Relaxed structures from a DFT study of Ru on Si's site at the perfect screw dislocation in Si (Fd-3m)

They can include metastable forms and reference structures, such as a clean host or a free molecule. Learned potentials proposed many of the starting structures, and made any amorphous part.

The defect in the dipole's cell (RuSi575), relaxed in r2SCAN:
576
Lattice="20.3435 -18.8596 1.9249 19.8426 18.8596 -1.9245 0 0 15.3992" pbc="T T T"
Si 28.892 9.817 -0.966
Si 13.282 8.967 -0.686
Si 26.655 9.088 -0.722
Si 13.279 6.611 -0.62
Si 24.409 13.014 -0.574
Si 17.766 5.879 -0.45
Si 24.441 5.933 -0.51
Si 19.972 9.043 -0.486
Si 15.5 9.778 -0.55
Si 22.193 9.848 -0.526
Si 15.497 12.138 -0.525
Si 22.186 12.207 -0.483
Si 24.491 3.577 -0.353
Si 19.983 6.686 -0.436
Si 17.717 12.939 -0.448
Si 28.966 2.703 -0.275
Si 22.267 2.767 -0.273
Si 17.803 3.525 -0.305
Si 17.694 15.295 -0.326
Si 19.906 16.108 -0.3
Si 19.844 18.46 -0.062
Si 15.739 0.365 -0.021
Si 22.297 0.414 -0.039
Si 39.05 0.39 -0.006
Si 31.965 2.79 0.034
Si 13.574 -0.452 0.051
Si 26.669 -0.39 0.068
Si 5.595 0.442 0.074
Si 34.33 3.477 0.264
Si 24.642 -3.51 0.412
Si 13.505 -2.812 0.358
Si 28.808 0.445 0.415
Si 5.484 2.787 0.352
Si 11.32 -3.702 0.64
Si 26.866 -2.715 0.564
Si 7.718 3.509 0.606
Si 11.306 -6.021 0.71
Si 7.709 5.884 0.703
Si 29.139 -6.671 0.846
Si 30.011 6.599 0.768
Si 29.14 -9.035 0.922
Si 30.015 8.977 0.886
Si 9.055 -6.684 1.038
Si 9.923 9.017 0.975
Si 9.924 6.653 1.053
Si 31.353 -5.9 1.187
Si 27.757 6.003 1.193
Si 12.159 9.763 1.195
Si 25.543 9.858 1.249
Si 31.339 -3.524 1.279
Si 25.542 12.221 1.303
Si 6.764 -2.664 1.373
Si 12.21 2.679 1.353
Si 27.669 3.69 1.399
Si 14.411 5.846 1.353
Si 16.633 6.648 1.448
Si 23.323 6.71 1.426
Si 16.624 9.006 1.392
Si 23.317 9.069 1.382
Si 18.845 9.809 1.437
Si 14.369 12.935 1.378
Si 4.543 -3.483 1.495
Si 33.555 -2.755 1.493
Si 14.433 3.488 1.501
Si 21.106 5.905 1.498
Si 18.835 12.165 1.472
Si 21.053 12.971 1.464
Si 10.289 -0.549 1.602
Si 25.512 2.776 1.615
Si 21.145 3.549 1.641
Si 21.025 15.325 1.596
Si 33.43 -0.392 1.746
Si 18.93 2.737 1.654
Si 23.327 -0.392 1.948
Si 2.192 0.419 1.896
Si 12.408 0.354 1.885
Si 18.994 0.385 1.919
Si 25.491 0.417 1.894
Si 35.668 0.375 1.873
Si 16.786 -0.434 1.962
Si 6.677 -0.338 2.021
Si 19.149 -16.118 2.165
Si 21.361 -15.305 2.192
Si 21.271 -3.547 2.218
Si 16.83 -2.789 2.188
Si 35.532 2.72 2.154
Si 21.34 -12.95 2.322
Si 16.854 -12.229 2.346
Si 19.078 -6.708 2.335
Si 14.617 -3.597 2.287
Si 23.482 -2.734 2.272
Si 4.357 3.575 2.278
Si 14.622 -13.032 2.416
Si 23.56 -12.149 2.402
Si 16.857 -9.872 2.408
Si 23.559 -9.791 2.438
Si 19.081 -9.064 2.371
Si 14.623 -5.956 2.412
Si 21.297 -5.901 2.351
Si 31.091 3.478 2.43
Si 25.785 -6.631 2.521
Si 10.155 -2.774 2.507
Si 12.399 -9.117 2.598
Si 25.78 -8.986 2.58
Si 12.41 -6.762 2.617
Si 28.035 -3.502 2.606
Si 28.023 -5.869 2.713
Si 8.818 2.868 2.654
Si 31.117 5.835 2.658
Si 8.712 0.562 2.928
Si 28.78 0.551 2.904
Si 28.894 9.804 2.877
Si 7.934 -5.867 3.03
Si 11.06 5.85 3.047
Si 32.503 -6.745 3.108
Si 7.947 -3.498 3.149
Si 30.242 -2.772 3.235
Si 28.896 2.866 3.18
Si 11.067 3.483 3.186
Si 13.285 6.636 3.236
Si 26.654 6.722 3.174
Si 13.276 8.999 3.169
Si 26.658 9.077 3.153
Si 15.501 9.79 3.297
Si 22.191 9.84 3.321
Si 15.49 12.15 3.317
Si 24.406 13.003 3.265
Si 34.693 -3.56 3.414
Si 17.759 5.871 3.398
Si 24.434 5.934 3.353
Si 19.979 6.678 3.412
Si 19.97 9.036 3.361
Si 22.184 12.199 3.363
Si 17.711 12.947 3.4
Si 36.911 -2.772 3.531
Si 3.392 -2.715 3.476
Si 15.575 2.698 3.484
Si 17.794 3.514 3.543
Si 24.433 3.581 3.53
Si 17.686 15.305 3.52
Si 19.899 16.113 3.55
Si 22.234 2.765 3.606
Si 36.857 -0.416 3.748
Si 3.24 -0.375 3.809
Si 26.748 -0.355 3.772
Si 15.611 0.355 3.837
Si 32.483 0.367 3.824
Si 39.067 0.391 3.81
Si 19.825 18.464 3.806
Si 13.385 -0.462 3.932
Si 20.1 -0.405 3.877
Si 5.407 0.437 3.891
Si 22.29 0.414 3.862
Si 22.489 -16.091 4.088
Si 17.948 -15.344 4.081
Si 17.947 -3.574 4.129
Si 20.158 -2.758 4.114
Si 17.982 -12.991 4.249
Si 13.49 -2.808 4.205
Si 30.382 -0.559 4.175
Si 5.474 2.796 4.201
Si 34.489 3.487 4.196
Si 24.683 -12.931 4.329
Si 20.208 -12.185 4.251
Si 20.206 -9.828 4.298
Si 22.431 -9.023 4.347
Si 15.747 -6.735 4.325
Si 22.428 -6.664 4.301
Si 17.965 -5.929 4.254
Si 24.627 -3.497 4.259
Si 32.265 2.692 4.286
Si 13.511 -12.259 4.4
Si 15.742 -9.093 4.35
Si 24.651 -5.858 4.402
Si 26.847 -2.681 4.386
Si 26.907 -12.151 4.505
Si 13.524 -9.904 4.481
Si 26.907 -9.796 4.521
Si 11.265 -5.912 4.542
Si 11.259 -3.534 4.452
Si 7.659 3.685 4.492
Si 7.668 6.004 4.568
Si 29.144 -6.688 4.702
Si 30.013 6.648 4.668
Si 29.137 -9.046 4.771
Si 9.928 9.024 4.827
Si 30.015 9.01 4.752
Si 9.052 -6.686 4.887
Si 9.921 6.666 4.898
Si 31.397 -6.022 5.022
Si 31.408 -3.703 5.097
Si 27.8 5.89 5.051
Si 12.157 9.776 5.072
Si 25.53 9.876 5.096
Si 6.772 -2.696 5.193
Si 12.224 2.649 5.233
Si 27.807 3.517 5.215
Si 14.413 5.833 5.201
Si 16.625 9.006 5.238
Si 23.312 9.07 5.236
Si 25.529 12.23 5.155
Si 14.38 12.915 5.244
Si 4.549 -3.499 5.333
Si 16.634 6.644 5.298
Si 23.315 6.713 5.28
Si 18.848 9.809 5.285
Si 18.838 12.168 5.316
Si 21.059 12.975 5.31
Si 33.592 -2.805 5.36
Si 8.693 0.531 5.449
Si 25.582 2.786 5.445
Si 14.447 3.47 5.358
Si 21.098 5.909 5.351
Si 21.034 15.333 5.439
Si 18.914 2.738 5.511
Si 21.123 3.555 5.507
Si 6.572 -0.371 5.726
Si 33.663 -0.446 5.651
Si 18.972 0.386 5.75
Si 25.682 0.441 5.713
Si 35.827 0.365 5.742
Si 16.782 -0.434 5.768
Si 23.46 -0.376 5.792
Si 2.191 0.419 5.789
Si 12.308 0.323 5.879
Si 19.116 -16.118 5.972
Si 21.343 -15.313 6.018
Si 16.824 -2.786 6.03
Si 14.614 -3.596 6.133
Si 21.285 -3.532 6.073
Si 23.501 -2.72 6.131
Si 35.662 2.705 6.051
Si 4.348 3.574 6.124
Si 21.341 -12.958 6.164
Si 16.866 -12.215 6.202
Si 23.563 -12.157 6.249
Si 19.089 -9.053 6.225
Si 19.086 -6.697 6.189
Si 21.306 -5.889 6.204
Si 14.643 -13.017 6.29
Si 16.867 -9.858 6.261
Si 23.557 -9.8 6.285
Si 14.628 -5.951 6.254
Si 12.403 -9.095 6.428
Si 25.786 -9.019 6.422
Si 12.405 -6.738 6.422
Si 25.781 -6.656 6.364
Si 28.007 -3.505 6.424
Si 8.824 2.754 6.359
Si 31.125 3.483 6.401
Si 10.166 -2.886 6.498
Si 31.134 5.851 6.532
Si 28.007 -5.872 6.554
Si 30.366 -0.578 6.688
Si 28.891 9.816 6.735
Si 10.271 -0.58 6.777
Si 7.92 -5.87 6.883
Si 30.256 -2.888 6.943
Si 11.043 5.845 6.889
Si 32.501 -6.729 7.007
Si 7.918 -3.502 7.023
Si 11.033 3.477 7.007
Si 26.656 6.731 6.976
Si 13.283 8.965 7.013
Si 26.657 9.08 6.975
Si 28.939 2.777 7.147
Si 13.28 6.609 7.08
Si 15.502 9.775 7.149
Si 24.408 13.018 7.122
Si 24.444 5.931 7.194
Si 19.972 9.043 7.215
Si 22.194 9.848 7.176
Si 15.501 12.133 7.174
Si 22.185 12.208 7.216
Si 34.708 -3.592 7.282
Si 3.409 -2.714 7.316
Si 17.767 5.88 7.252
Si 19.985 6.685 7.268
Si 17.719 12.936 7.252
Si 36.918 -2.784 7.395
Si 15.598 2.708 7.352
Si 22.263 2.77 7.448
Si 17.812 3.526 7.411
Si 24.477 3.578 7.368
Si 17.698 15.291 7.375
Si 19.909 16.107 7.399
Si 32.414 0.322 7.537
Si 19.849 18.459 7.639
Si 3.366 -0.371 7.666
Si 20.087 -0.4 7.705
Si 26.678 -0.366 7.749
Si 36.877 -0.435 7.653
Si 15.742 0.366 7.683
Si 22.294 0.416 7.668
Si 39.065 0.388 7.688
Si 13.576 -0.451 7.753
Si 5.593 0.443 7.772
Si 22.474 -16.087 7.932
Si 18.029 -15.336 7.951
Si 17.943 -3.563 7.977
Si 20.155 -2.752 7.96
Si 28.797 0.549 8.027
Si 5.479 2.787 8.046
Si 34.543 3.478 8.048
Si 18.004 -12.983 8.1
Si 20.223 -12.179 8.098
Si 20.217 -9.823 8.147
Si 17.963 -5.92 8.104
Si 24.645 -3.504 8.109
Si 13.506 -2.811 8.058
Si 24.683 -12.93 8.186
Si 15.748 -9.082 8.203
Si 22.438 -9.02 8.195
Si 15.744 -6.724 8.177
Si 22.434 -6.663 8.151
Si 24.657 -5.863 8.248
Si 32.337 2.644 8.167
Si 13.523 -12.231 8.263
Si 13.521 -9.867 8.333
Si 11.321 -3.702 8.339
Si 26.867 -2.695 8.257
Si 7.714 3.508 8.302
Si 26.9 -12.131 8.402
Si 26.903 -9.78 8.398
Si 11.307 -6.021 8.409
Si 7.707 5.883 8.401
Si 29.141 -6.673 8.545
Si 30.026 6.675 8.529
Si 29.14 -9.037 8.621
Si 30.026 9.033 8.609
Si 9.055 -6.685 8.736
Si 9.922 9.015 8.674
Si 9.923 6.651 8.752
Si 31.357 -5.908 8.887
Si 27.777 6.023 8.888
Si 12.159 9.758 8.894
Si 25.543 9.866 8.941
Si 31.354 -3.535 8.981
Si 27.809 3.709 9.038
Si 25.541 12.227 8.997
Si 6.763 -2.665 9.07
Si 12.208 2.679 9.054
Si 14.411 5.846 9.053
Si 16.633 6.649 9.15
Si 23.33 6.708 9.129
Si 16.623 9.006 9.094
Si 23.321 9.068 9.085
Si 18.844 9.81 9.138
Si 14.377 12.912 9.088
Si 4.54 -3.48 9.192
Si 33.587 -2.812 9.209
Si 14.431 3.488 9.203
Si 21.113 5.906 9.202
Si 18.835 12.166 9.174
Si 21.053 12.972 9.164
Si 10.288 -0.549 9.299
Si 25.623 2.804 9.301
Si 21.024 15.326 9.298
Si 18.955 2.742 9.374
Si 21.182 3.552 9.373
Si 33.492 -0.471 9.476
Si 23.351 -0.375 9.647
Si 2.195 0.419 9.595
Si 12.407 0.354 9.585
Si 19.003 0.39 9.627
Si 25.519 0.442 9.586
Si 35.713 0.352 9.58
Si 16.793 -0.426 9.666
Si 6.675 -0.338 9.719
Si 19.165 -16.119 9.841
Si 21.372 -15.303 9.878
Si 21.282 -3.536 9.917
Si 16.836 -2.78 9.89
Si 35.698 2.696 9.9
Si 21.342 -12.948 10.018
Si 19.088 -6.697 10.036
Si 14.623 -3.586 9.989
Si 23.493 -2.72 9.97
Si 4.357 3.575 9.975
Si 14.659 -13.019 10.14
Si 16.881 -12.217 10.053
Si 23.561 -12.147 10.1
Si 16.874 -9.859 10.111
Si 23.561 -9.789 10.137
Si 19.095 -9.054 10.073
Si 14.633 -5.941 10.114
Si 21.306 -5.891 10.051
Si 25.787 -6.627 10.219
Si 10.155 -2.773 10.206
Si 12.417 -9.088 10.309
Si 25.781 -8.983 10.279
Si 12.418 -6.74 10.321
Si 28.042 -3.495 10.295
Si 31.251 3.506 10.292
Si 28.025 -5.864 10.409
Si 8.812 2.868 10.352
Si 31.163 5.869 10.38
Si 8.71 0.561 10.625
Si 28.82 0.586 10.553
Si 28.899 9.831 10.593
Si 7.935 -5.865 10.729
Si 11.058 5.85 10.746
Si 32.506 -6.752 10.809
Si 7.946 -3.496 10.848
Si 26.662 9.104 10.844
Si 30.251 -2.77 10.923
Si 29.023 2.887 10.877
Si 11.061 3.483 10.884
Si 13.283 6.635 10.936
Si 26.655 6.756 10.854
Si 13.275 8.998 10.871
Si 15.5 9.785 11.002
Si 22.191 9.842 11.021
Si 15.492 12.142 11.028
Si 24.406 13.004 10.964
Si 34.709 -3.592 11.133
Si 17.76 5.872 11.098
Si 24.455 5.938 11.055
Si 19.98 6.68 11.112
Si 19.97 9.037 11.062
Si 22.185 12.2 11.063
Si 17.712 12.944 11.105
Si 36.921 -2.784 11.239
Si 3.392 -2.714 11.176
Si 15.575 2.7 11.185
Si 17.793 3.516 11.244
Si 17.687 15.3 11.231
Si 22.336 2.778 11.331
Si 24.583 3.589 11.261
Si 19.9 16.111 11.256
Si 3.239 -0.374 11.512
Si 36.874 -0.431 11.466
Si 26.789 -0.331 11.454
Si 15.612 0.358 11.538
Si 32.517 0.36 11.503
Si 39.08 0.385 11.519
Si 19.826 18.461 11.518
Si 13.385 -0.458 11.633
Si 20.123 -0.392 11.58
Si 5.406 0.437 11.592
Si 22.321 0.426 11.567
Si 22.489 -16.091 11.785
Si 18.057 -15.342 11.801
Si 17.959 -3.563 11.83
Si 20.172 -2.746 11.815
Si 30.398 -0.548 11.834
Si 13.492 -2.802 11.907
Si 5.469 2.796 11.902
Si 34.607 3.489 11.882
Si 18.004 -12.987 11.958
Si 24.683 -12.931 12.028
Si 20.224 -12.178 11.955
Si 20.217 -9.82 12.001
Si 22.439 -9.016 12.048
Si 15.758 -6.722 12.026
Si 22.436 -6.656 12.001
Si 17.976 -5.918 11.955
Si 24.642 -3.483 11.954
Si 13.549 -12.234 12.116
Si 15.761 -9.078 12.053
Si 24.659 -5.848 12.101
Si 26.863 -2.664 12.076
Si 32.443 2.674 12.106
Si 26.906 -12.151 12.204
Si 13.544 -9.882 12.186
Si 26.906 -9.796 12.22
Si 11.268 -5.899 12.246
Si 11.26 -3.525 12.153
Si 7.656 3.685 12.192
Si 7.667 6.004 12.268
Si 29.143 -6.687 12.398
Si 30.047 6.667 12.383
Si 29.136 -9.045 12.469
Si 9.926 9.026 12.526
Si 30.034 9.029 12.457
Si 9.053 -6.666 12.594
Si 9.92 6.667 12.598
Si 31.395 -6.024 12.718
Si 27.809 5.986 12.729
Si 31.406 -3.706 12.79
Si 12.155 9.778 12.772
Si 25.529 9.88 12.795
Si 6.772 -2.695 12.893
Si 12.218 2.65 12.93
Si 14.411 5.833 12.9
Si 16.624 9.004 12.942
Si 23.312 9.072 12.933
Si 25.529 12.233 12.855
Si 14.373 12.923 12.948
Si 4.549 -3.499 13.033
Si 28.086 3.659 12.964
Si 21.102 5.91 13.047
Si 16.632 6.644 12.999
Si 23.318 6.714 12.975
Si 18.847 9.809 12.985
Si 18.839 12.167 13.019
Si 21.06 12.975 13.011
Si 33.589 -2.81 13.057
Si 8.693 0.532 13.149
Si 14.44 3.471 13.054
Si 21.036 15.332 13.143
Si 18.925 2.739 13.201
Si 25.79 2.809 13.216
Si 21.142 3.556 13.192
Si 6.572 -0.37 13.426
Si 33.652 -0.449 13.354
Si 18.977 0.388 13.446
Si 35.817 0.37 13.442
Si 25.747 0.453 13.418
Si 16.786 -0.432 13.466
Si 23.5 -0.352 13.494
Si 2.192 0.417 13.496
Si 12.305 0.324 13.578
Ru 30.566 3.306 13.55
Si 19.16 -16.125 13.705
Si 21.372 -15.314 13.734
Si 16.828 -2.783 13.729
Si 14.618 -3.592 13.833
Si 21.3 -3.52 13.772
Si 23.521 -2.703 13.829
Si 35.671 2.712 13.782
Si 4.353 3.574 13.833
Si 21.348 -12.958 13.869
Si 16.877 -12.211 13.909
Si 19.096 -9.048 13.927
Si 19.093 -6.691 13.89
Si 21.315 -5.88 13.904
Si 14.659 -13.022 14.006
Si 23.567 -12.156 13.951
Si 16.875 -9.856 13.965
Si 23.56 -9.8 13.987
Si 14.633 -5.946 13.955
Si 12.413 -9.081 14.129
Si 25.787 -9.019 14.122
Si 12.412 -6.726 14.124
Si 25.78 -6.658 14.063
Si 28.001 -3.509 14.118
Si 8.823 2.754 14.059
Si 10.165 -2.883 14.2
Si 31.054 5.559 14.169
Si 28.003 -5.874 14.252
Si 30.348 -0.597 14.36
Si 10.27 -0.577 14.479
Si 7.918 -5.862 14.587
Si 30.247 -2.898 14.632
Si 11.042 5.846 14.589
Si 32.497 -6.726 14.707
Si 7.917 -3.496 14.727
Si 11.032 3.478 14.707
Si 26.649 6.741 14.682
Si 34.696 -3.579 14.989
Si 3.411 -2.717 15.019
Si 15.591 2.707 15.042
Si 36.909 -2.777 15.099
Si 32.351 0.394 15.166
Si 3.369 -0.373 15.37
Si 20.087 -0.404 15.4
Si 36.858 -0.427 15.358
Si 22.483 -16.09 15.651
Si 18.04 -15.339 15.671
Si 17.939 -3.573 15.675
Si 20.153 -2.757 15.658
Si 18.006 -12.986 15.806
Si 20.224 -12.18 15.801
Si 20.217 -9.825 15.849
Si 17.952 -5.934 15.803
Si 24.685 -12.93 15.889
Si 15.718 -9.117 15.901
Si 22.438 -9.022 15.896
Si 15.73 -6.749 15.876
Si 22.433 -6.665 15.851
Si 24.656 -5.868 15.948
Si 13.424 -12.322 15.952
Si 13.483 -9.93 16.025
Si 26.901 -12.13 16.104
Si 26.904 -9.78 16.098
